Simulation summary

ωB97M-V//ωB97X-D3(BJ) run on gaseous Cu(thd), name: (2,2,6,6-tetramethyl-3,5-heptanedionato)copper finished: proportion of Cu 4s character in the extra electron's orbital in the optimised anion structure = 78 %, proportion of the additional electron's orbital in the relaxed negative ion not described by the free atoms' occupied shells = 14 %, RMS radius of the excess-electron orbital in the relaxed anion = 2.3 Å
ωB97M-V/C-PCM//B3LYP-D4 run on the aqueous cleavage of the Si-O bond of Si(OH)3-OSiH3 (a cluster model of SiO2) by acid hydrolysis with H3O⁺, 1 further explicit water, etchant at 1 mol/L, associative path (remark: this method missed its lab check; with so few waters the separated reactants lie too high, so the etchant seems too reactive) finished: G(reactant complex) − G(separated reactants) at 25 °C = 17.6 kJ/mol, Gibbs free energy change for forming the intermediate adduct from the separated reactants at 25 °C = 66.6 kJ/mol, relative free energy of the product complex (PC) at 25 °C, with the sum of the isolated reactants set to zero = 44.9 kJ/mol
scalar-relativistic MP2 run on isolated neutral Ba–Au diatomic system, zero of energy at infinitely separated atoms, lowest electronic state obtained (remark: not checked against measurements) finished: two-body interaction energy at 1.6 Å separation = 24.68 eV, two-body interaction energy at 1.8 Å separation = 9.482 eV, two-body interaction energy at 2 Å separation = 2.536 eV, two-body interaction energy at 2.2 Å separation = -0.665 eV, two-body interaction energy at 2.4 Å separation = -2.149 eV
PBEsol ΔSCF on r²SCAN+rVV10 geometries run on hydroxylated m-HfO2(-111) with terminal and bridging OH coverages of 2.3 and 2.3 nm⁻², Cl atom (bonded to Hf of the surface; accepting an H bond from O) of reacted SiCl4 (split into Cl3Si (on Hf and O) and Cl (on Hf)), coverage = 0.76/nm2 (remark: its lab check passed, but had no case like this; other products may be lower) finished: Cl 2p3/2 core-electron binding energy (CEBE) from the adsorbate-free substrate's vacuum level on a scale anchored to one measured line = 202.81 eV
ωB97M-V//ωB97X-D3(BJ) run on the gas-phase dissociative ionization e⁻ + BH(OH) → BH⁺ + OH + 2 e⁻ (remark: not checked against measurements) finished: thermochemical threshold at 0 K = 15.27 eV
harmonic transition-state theory on rev-vdW-DF2 run on scission of surface-bound CHCCHCHC into surface-bound CCHCHC and CH on Ni(111) (remark: this method missed its lab check on barriers) finished: log10 of the forward rate constant in s⁻¹ at 200 °C = 1.4, log10 of the forward rate constant in s⁻¹ at 300 °C = 3.4, log10 of the forward rate constant in s⁻¹ at 400 °C = 4.8, lg(k_rev/s⁻¹) at 300 °C, site-normalised, unit coverages = 6.7
transition-state theory with Eckart tunneling on ωB97M-V//ωB97X-D3(BJ) run on the gas-phase protolysis Co(CH2CHCH2)(CO)3 + N2H4 → Co(NH2NH)(CO)3 + CH3CHCH2 (remark: this method missed its lab check on rates) finished: log10 of the bimolecular rate constant in cm³/(molecule·s) at 100 °C (high-pressure limit) = -28.5, log10 of the bimolecular rate constant in cm³/(molecule·s) at 200 °C (high-pressure limit) = -25.6, log10 of the bimolecular rate constant in cm³/(molecule·s) at 300 °C (high-pressure limit) = -23.6, log10 of the bimolecular rate constant in cm³/(molecule·s) at 400 °C (high-pressure limit) = -22.2
rev-vdW-DF2//r²SCAN+rVV10 run on defective α-AlF3(01-12) surface with one AlF3 added as an ad-unit, reaction AlI* + F* + SiI4(g) → AlI2* + SiFI3(g) at the added Al atom (originally bonded to 5 F), A = 1.92 nm² per surface cell (remark: not checked against measurements; a state may be metastable) finished: reaction energy of the ligand uptake step = 0.06 eV
rev-vdW-DF2 run on Al(C2H5)Cl adsorbed on Al-terminated γ-TiAl(110) finished: Bader charge on the adsorbate (net) = -0.59 e, ΔΦ upon adsorption (1 adsorbate per 1.37 nm²) = 0.13 eV, maximum harmonic vibrational wavenumber of the adsorbate = 2983 1/cm
HSE06 run on 3C-SiC, silicon self-interstitial, most stable configuration of each charge state (remark: not checked against measurements) finished: trap level E_t − E_v (4+/3+) = 1.48 eV, pressure coefficient of ε(+4/+3) − E_V = -4 meV/GPa, pressure coefficient of E_C − ε(+4/+3) = 2 meV/GPa
r²SCAN on r²SCAN+rVV10 geometries run on chlorinated rutile TiO2(110), with 2.6 terminal Cl and 2.6 bridging Cl per nm², surface O atom (bonded to 3 Ti; 2.4 Å below the surface's top heavy atom; one of 12 alike) finished: Bader atomic charge q(O) in the electronic ground state = -1.18 e, Bader charge of O with the core hole (hole charge included) = -0.77 e, initial-state O 1s CLS range over like atoms (max − min) = 0.07 eV
PBEsol on r²SCAN geometries run on InSb (space group F-43m), coherent twin boundary on (111), a rotation twin, under 2% tensile biaxial strain in the plane (remark: not checked against measurements) finished: planar fault energy = 20.8 mJ/m²
harmonic transition-state theory on RPBE//rev-vdW-DF2 run on the reaction Ir(CH2CHCH2)(CO)3* + H* → Ir(CO)3* + CH3CHCH2* on Ir(111) (remark: the saddle is only one stage's, and another may be higher; a lower path, on which other bonds change too, may exist; the barrier may be far too high, as the path may not begin at the reactant's lowest pose; DFT didn't follow the whole path) finished: lg(k_rev/s⁻¹) at 300 °C, site-normalised, unit coverages = -5.0
a mean-field microkinetic model on rev-vdW-DF2 (worse than guessing on published processes) run on Mo(C6H6)2/SiCl4/H2 thermal ALD of MoSi2 (dosed in that order) on Si-terminated t-MoSi2(112) (t = tetragonal), doses: 10 Pa for 2 s then 100 Pa for 10 s then 100 Pa for 10 s, with 5 s purges (remark: this model missed its lab check; the model has no sink for the precursor's carbon, so any that stays limits growth; no growth of MoSi2; that may be false, as this functional puts deposition too far uphill; the cycles swing, perhaps falsely, and their mean is taken) finished: net Mo gain per ALD cycle at a substrate temperature of 400 °C = 0.037 atoms/nm², net Si gain per ALD cycle at a substrate temperature of 400 °C = 0.072 atoms/nm²
PBEsol on r²SCAN geometries run on Al3Ti (space group I4/mmm), palladium on the titanium site, element-rich limits at μ_i = μ_i(pure element) or where a vacancy formation energy reaches zero, other compounds neglected (remark: not checked against measurements) finished: defect formation energy of dissolved Pd, Ti-rich chemical potentials, bulk Pd reference = 0.31 eV, defect formation energy of dissolved Pd, Al-rich chemical potentials, bulk Pd reference = -1.31 eV
RPBE//rev-vdW-DF2 run on CO2_ads → CO_ads + O_ads on silicon-terminated tetragonal WSi2(112) (remark: not checked against measurements; the surface itself rearranges) finished: ΔE_rxn (species adsorbed separately) = 0.00 eV
ωB97M-V//r²SCAN+rVV10 run on β-Si3N4(0001) surface with 6.0 NH2/nm² and 6.0 NH/nm², reaction N-H* + HfCl4 → N-HfCl3* + HCl (first ligand exchange), lateral cell area of 1.50 nm² (remark: r2SCAN+rVV10 missed its lab check on barriers; a lower path may exist) finished: ΔE_TS with reactants at infinite separation as reference = -0.64 eV, ΔE‡_rev (referenced to an intermediate) = 0.74 eV
HSE06//r²SCAN+rVV10 run on HF-adsorbed α-cristobalite SiO2(101) (1.2 molecules/nm² on a surface already bearing 4.9 F/nm²), reaction HF(g) → HF(surface, split or whole), A = 1.63 nm² per surface cell (remark: not checked against measurements; a rebuilt layer, which a real surface needn't reach) finished: integral reaction energy at this coverage, averaged from zero coverage = -0.31 eV, average reaction energy from 0.6 per nm² to this coverage = -0.32 eV
r²SCAN ΔSCF on r²SCAN+rVV10 geometries run on bare Co(0001), surface Co atom (bonded to 9 Co, and to Si and Cl of the adsorbate; 0.2 Å above the adsorbate-free surface's top heavy atom) beside reacted SiCl4 (split into Cl2Si (on Co) and 2 × Cl (on Co)), coverage 1.19 per nm² (remark: its lab check passed, but had no case like this; other products may be lower; about the mean of a spin-split line) finished: E_B(Co 2p3/2) − E_B(substrate Co 2p3/2) = -0.18 eV, Co 2p3/2 BE shift from the substrate line (initial-state part only) = -0.28 eV, ΔBE_final(Co 2p3/2) vs. substrate peak = 0.10 eV
ωB97X-D3(BJ) run on gaseous AlMe2(nPr)⁻, doublet, anion of: dimethyl(propyl)aluminium (remark: the ion is at best metastable) finished: Hirshfeld charge q(Al) = 0.08 e, Hirshfeld charge on each CH3 ligand = -0.35 e, Hirshfeld charge on the propyl ligand = -0.38 e, integrated spin density on the Al atom (Hirshfeld partitioning) = 0.74, spin population (Hirshfeld) of each Me ligand = 0.08, Hirshfeld spin population on the propyl ligand = 0.10
harmonic transition-state theory on RPBE//rev-vdW-DF2 run on surface reaction CH3CH2OH* + Cl* ⟶ CH3CH2O* + HCl* on the Cu(111) slab finished: lg(k_rev/s⁻¹) at 300 °C, site-normalised, unit coverages = 10.0
TASK on r²SCAN geometries run on GaAs (F-43m) with Zn replacing 3.12% of the Ga atoms (6.9×10²⁰ cm⁻³), periodically repeated neutral dopants, lattice constants fixed at the undoped r2SCAN values, no SOC (remark: not checked against measurements) finished: hole Fermi energy measured down from the top of the valence band = 0.229 eV, distance of the Fermi level below the bottom of the conduction band = 1.753 eV
r²SCAN + T-matrix run on GaInZnO4 (space group R3m), silicon on the zinc site, ordered approximant, net defect charge +2 e (remark: not checked against measurements; the defect's scattering is probably a little low; a weak resonance can come from the cell's size; the real, disordered material conducts heat much less well) finished: phonon-scattering resonance frequency f_res = 2.1 THz
ωB97X-D3(BJ) run on gaseous TiF4(AsH3)⁻, doublet, anion of: (arsine)tetrafluorotitanium finished: Hirshfeld charge q(Ti) = 0.45 e, Hirshfeld q_min(F) = -0.35 e, Hirshfeld charge of the most positive fluorine atom = -0.33 e, Hirshfeld charge on the arsine ligand = -0.05 e, integrated spin density on the Ti atom (Hirshfeld partitioning) = 0.91, spin population (Hirshfeld) of each fluorine atom = 0.02